We ran PBEsol on HSE06 geometries on a pair made of Ga substituting for Al and N substituting for O in α-Al2O3 (R-3c, No. 167) (charge +2, spin 1/2, about C1 symmetry, nucleus: Al with 6 O at 1.84 to 2.04 Å, 2.88 Å from the atom with the most spin) and found that its ²⁷Al CQ is 5.90 MHz and its spin-up minus spin-down electron count in the atom's Voronoi cell is 0.010 electrons.

When gaseous GeCl(OEt) (name: chloro(ethoxo)germanium) is calculated with G0W0@ωB97X-D3(BJ)//ωB97X-D3(BJ), the EB of occupied level 7 (numbered from the HOMO, degenerate levels grouped) is 14.4 eV, the EB of occupied level 8 (numbered from the HOMO, degenerate levels grouped) is 15.3 eV, the EB of occupied level 9 (numbered from the HOMO, degenerate levels grouped) is 16.3 eV and the EB of occupied level 10 (numbered from the HOMO, degenerate levels grouped) is 17.6 eV.

We ran HSE06 on a pair made of Sc substituting for Ga and Zn substituting for Ga in GaN (charge 0, spin 1/2, about Cs symmetry, nucleus: N with 3 Ga at 1.95 Å and 1 Zn at 2.22 Å, with the most spin) and found that its a_iso(¹⁴N) is 22.5 MHz, its axial part b of the ¹⁴N hyperfine interaction (A∥ = a_iso + 2b) is 27.6 MHz, its CQ(¹⁴N) is 3.86 MHz, its EFG asymmetry parameter η is 0.01, its spin-up minus spin-down electron count in the atom's Voronoi cell is 0.575 electrons and its PAW-sphere s spin population of the atom is 0.015 electrons.

We ran HSE06 on r2SCAN+rVV10 geometries on tetragonal (P42/nmc) HfO2 with Al on 6.25% of the cation sites and Nb on 6.25% of the cation sites (clamped to the polar phase's (001) plane at -2% biaxial strain, in its own lowest orientation, one quasi-random Hf28Al2Nb2O64 cell) (remark: the same calculation in r2SCAN+rVV10 missed its lab check; the tetragonal cell is distorted, and is tetragonal only on average) and found that its relative energy with respect to the ferroelectric Pca2_1 film is 11.1 meV per formula unit.

We ran LAK on r2SCAN geometries on an O atom (bonded to 4 In; 3.62 Å from the defect) at interstitial H (charge -1; as a hydroxyl; nearest metals Zn at 2.5 Å, Zn at 2.7 Å, In at 2.8 Å, In at 2.8 Å and In at 2.9 Å) in amorphous In-Zn oxide (In:Zn = 5:1) (remark: such values missed their lab check; a learned potential made the glass; it may ionize in a larger cell; metals trap two of the electrons, and in HSE06 such forms are almost never as stable as charge +1) and found that its ¹⁷O quadrupole coupling C_Q (eQV_zz/h) is -1.50 MHz.

We ran r2SCAN+rVV10 on a neutral P atom on N's site in H-covered AlN(0001) (H on three top atoms in four, 1.00 nm² cell) (remark: its k-points omit Γ, so the gap may be too wide) and found that its highest occupied level of the slab (with P in the fourth atomic layer, relative to vacuum) is -8.03 eV and its lowest unoccupied level of the slab (with P in the fourth atomic layer, relative to vacuum) is -4.34 eV.

We ran LAK on r2SCAN geometries on an O atom (bonded to 2 In and 2 Zn; 3.00 Å from the defect) at interstitial H (charge -1; as H on metal; nearest metals In at 1.7 Å, Ga at 1.8 Å, Ga at 2.5 Å, Zn at 3.1 Å and Ga at 3.4 Å) in a-In–Ga–Zn–O with cation ratio In:Ga:Zn = 1:2:1 (remark: such values missed their lab check; a learned potential made the glass; usually not the lowest form at this charge; includes a lasting rearrangement of the glass) and found that its ¹⁷O quadrupole coupling C_Q (eQV_zz/h) is -1.91 MHz.

When Sc on Si's site next to interstitial O in 4H-SiC (P63mc) (4H polytype, charge 0, spin 1/2, on the quasi-cubic site of Si, about Cs symmetry) is calculated with PBEsol on HSE06 geometries, the total net spin on carbon atoms is 0.76 electrons, the total net spin on oxygen atoms is 0.07 electrons, the total net spin on scandium atoms is 0.09 electrons and the total net spin on silicon atoms is 0.08 electrons.

When Nb on Au's site in AuAl2 (Fm-3m) is calculated with RPBE on r2SCAN geometries (remark: not checked against measurements), the dissolution energy of Nb with elemental bulk Nb and Au as reference states is 3.56 eV.

We ran r2SCAN on Te substituting for As in CuAu-type GaInAs2 (an ordered alloy, in its lowest form at each charge) (remark: not checked against measurements) and found that its V_rel (q = +1, EF = VBM) is 15.4 Å³, its ΔV_rel (q = +1, EF = EC) is 30.8 Å³, its dE_f/dε_∥ ((001) biaxial strain, tension positive, charge state +1, EF = E_VBM) is -98 meV/%, its minimum strain derivative of the defect formation energy over orientations, uniaxial tension along [100] of the tetragonal cell, charge state +1, Fermi level at the VBM is -57 meV/% and its maximum strain derivative of the defect formation energy over orientations, uniaxial tension along [100] of the tetragonal cell, charge state +1, Fermi level at the VBM is -40 meV/%.

When Os substituting for Ti in antiferrodistortive TiSrO3 (net spin 1 μB at charge +3 and 2 μB at charge +2) is calculated with HISS (remark: depends on the cell's size; may include a distortion of the host itself; such values missed their lab check), the reorganization energy in charge state +3, from the optimized geometry of charge state +2 is 0.91 eV, the mean number of phonons emitted (Huang–Rhys factor) on relaxing in charge state +3 from the charge +2 geometry is 16, the ħω_eff, charge state q = +3, along the +3/+2 configuration coordinate is 47 meV, the reorganization energy in charge state +2, from the optimized geometry of charge state +3 is 0.95 eV, the mean number of phonons emitted (Huang–Rhys factor) on relaxing in charge state +2 from the charge +3 geometry is 17 and the ħω_eff, charge state q = +2, along the +3/+2 configuration coordinate is 47 meV.

When an O atom (neighbours Zn at 1.95 Å (which has 4 O), Zn at 1.97 Å (4 O), Zn at 2.01 Å (4 O), In at 2.28 Å (5 O)) in a-In-Zn-O (cation ratio In:Zn = 1:3) (defect-free, quenched sample 5, 1 eV broadening, energy scale calibrated to ZnO's measured peak) is calculated with r2SCAN with a full core hole (remark: such values missed their lab check; a learned potential made the glass), the X-ray absorption onset E_onset at the O K edge (0.25 Mb criterion) is 531.84 eV, the absorption-weighted mean photon energy ⟨E⟩ at the O K edge from 528 to 548 eV is 538.37 eV, the E_peak (O K-edge XAS, peak 1 of 3) is 534.0 eV, the O K-edge absorption peak energy (2nd of 3 peaks) is 536.4 eV and the energy position of peak 3 of 3 in the O K-edge absorption spectrum is 539.9 eV.

When Cd on Ga's site in ZnInGaO4 (R3m) (with the pure elements as reservoirs) is calculated with HSE06 (remark: not checked against measurements), the E_f(q = +1, EF = E_VBM) is 4.26 eV.

When an adlayer of EtCp on Al-terminated NiAl(100) (1.49 nm² cell) is calculated with optB88-vdW//rev-vdW-DF2 (remark: not checked against measurements), the ΔEf per adsorbate at 0.7 nm^-2 vs. CH4(g) and H2(g), mean is 4.58 eV, the ΔEf per adsorbate at 1.3 nm^-2 vs. CH4(g) and H2(g), mean is 4.59 eV, the ΔEf per adsorbate at 2.0 nm^-2 vs. CH4(g) and H2(g), mean is 4.62 eV, the ΔEf per adsorbate at 2.7 nm^-2 vs. CH4(g) and H2(g), mean is 4.75 eV, the ΔEf per adsorbate at 3.3 nm^-2 vs. CH4(g) and H2(g), mean is 5.28 eV and the ΔEf per adsorbate at 4.0 nm^-2 vs. CH4(g) and H2(g), mean is 5.64 eV.

We ran rev-vdW-DF2//r2SCAN+rVV10 on the ligand transfer Cl* + Hacnac → acnac* + HCl (acnac = 4-iminopent-2-en-2-olate), which hands acnac to a top Mg atom (originally bonded to 5 Cl) on (10-14) MgCl2 (1.56 nm² cell) (remark: r2SCAN+rVV10 missed its lab check on barriers) and found that its energy barrier from the adsorbed state is 1.67 eV, its transition state energy with respect to the separated reactants is 0.29 eV and its reverse activation energy from the adsorbed products is 0.12 eV.

We ran r2SCAN+rVV10 on the reaction Si-O + NH3 → Si-NH2 + H-O of one molecule with one Si-O bond in TiSi2O6 glass (at one 1.64 Å bond picked for a low transition state, with the attacked Si bonded to 4 O, and the leaving O to 1 Si and 1 Ti at an angle of 140° to the bond) (remark: a learned potential made the glass; rough, as the saddle's unstable mode wasn't resolved) and found that its zero-point energy (ZPE) contribution to the transition state energy, referenced to the isolated molecule and the empty glass is 0.14 eV.

We ran r2SCAN on solute Pd atoms in CoSi2 (Fm-3m, No. 225) (rich limits set by the pure elements or spontaneous vacancies, ignoring other compounds) (remark: not checked against measurements; this route is in doubt) and found that its activation energy for interstitial diffusion at equilibrium under Co-rich conditions, referenced to the most stable site is 2.89 eV and its activation energy for interstitial diffusion at equilibrium under Si-rich conditions, referenced to the most stable site is 3.53 eV.

We ran PBEsol on rescaled r2SCAN geometries on a freestanding NW (wire axis ∥ [100], D = 2.04 nm) of MoSi2 (I4/mmm, No. 139) (78 atoms per repeat, as Mo26Si52) (remark: functionals differ widely on its moments; its moments gain little, and may vanish with more k-points) and found that its N(EF) is 0.461 states/(eV atom).

We ran HSE06-D3(BJ)//r2SCAN+rVV10 on the ligand transfer O* + CF4 → O-CF3* + F*, which hands F to a top Si atom (originally bonded to 4 O) on amorphous SiO2 with 1.4 free OH per nm² (1.45 nm² cell) (remark: not checked against measurements; a lower path may exist; one patch of a glass that a learned potential made; the site is in a strained three-membered ring; the surface is metastable, as it has a lower form) and found that its energy barrier from the adsorbed state is 3.39 eV, its transition state energy with respect to the separated reactants is 3.19 eV, its activation energy of the reverse reaction is 4.12 eV and its highest overall barrier between any state and a later state on the energy profile is 3.39 eV.

We ran r2SCAN+rVV10//rev-vdW-DF2 on CH3Cl(ads) on Rh(100) (remark: the same calculation in rev-vdW-DF2 missed its lab check on binding energies) and found that its ΔG_ads (harmonic approximation, 200 °C, 10 Pa) is 0.28 eV, its ΔG_ads (harmonic approximation, 300 °C, 10 Pa) is 0.49 eV and its ΔG_ads (harmonic approximation, 400 °C, 10 Pa) is 0.70 eV.

We ran RPBE on r2SCAN geometries on La substituting for Mo in Mo2C (Pbcn, No. 60) (rich limits set by the pure elements or spontaneous vacancies, ignoring other compounds) (remark: not checked against measurements) and found that its heat of solution of bulk lanthanum at the Mo-rich limit is 3.15 eV and its heat of solution of bulk lanthanum at the C-rich limit is 2.88 eV.

We ran r2SCAN on an oxygen vacancy with N added, close to the interface between SiO2 and Si(001) (model 3) (1.8 Å into the amorphous SiO2 from interface 1) (remark: one site in one model; includes a wider rearrangement of the stack; the defect moves or rebonds away from this site; its depth differs with its charge; not checked against measurements) and found that its binding energy of N relative to a free N atom (positive if bound), charge state 0 before and after binding is 6.59 eV, its binding energy relative to an isolated N atom with the Fermi level at Si midgap (positive = bound) is 6.59 eV and its dissociation energy to release a free N atom with the Fermi level at the CBM of Si (positive if bound) is 6.59 eV.

We ran rev-vdW-DF2 on O loss from WOCl4* to give WCl4* and O* on the Si-terminated (112) facet of tetragonal-phase WSi2 already carrying 7.2 H adatoms per nm² (1.24 nm² cell) (remark: this method missed its lab check on clean surfaces' barriers; the layer rearranges into a higher form than its reference, and a lower one may exist; any barrier to entering the layer is left out; DFT didn't follow the whole path) and found that its transition-state level on the energy profile, with the gas-phase reactant as zero is -0.13 eV.

We ran ωB97M-V/C-PCM//B3LYP-D4 on the aqueous oxidation of the Si-Si bond of SiF3-SiF3 (a cluster model of silicon) by H2O2 (3 further explicit waters, etchant at 1 mol/L, multistep oxidation) (remark: this method missed its lab check; the change with temperature is unreliable) and found that its log10 of the per-bond transition state theory rate in s⁻¹ at 80 °C in 1 M etchant is 7.5.